With HSE06, we obtain for tetragonal TbAgOS in P4/nmm, tetragonal (remark: 4f levels left out) a calculated energy band gap of 2.20 eV.